{"compound": "ThRh2", "space_group": "P63/mmc", "system": "at 1.5 GPa", "method": "r²SCAN", "relative volume variation [%]": -0.945}